Crystal; Space group; Method; G [GPa]; Young's modulus [GPa]; Poisson's ratio; D_calc [g/cc]; Bulk modulus [GPa]; Elastic anisotropy index Aᵁ
tetragonal Sc2Pt3CuSi4; P-4m2; DFT-r2SCAN; 48.4; 132; 0.36; 8.91; 157; 0.42
Ba2Rh5Si4; Fmmm; DFT-r2SCAN; 48.3; 127; 0.32; 7.22; 113; 1.1